DFT results

triclinic Y8ON in P-1, triclinic (2 + 2 superlattice) was studied in r²SCAN, where its average bond length from N to its 4 closest atoms equals 2.190 angstrom.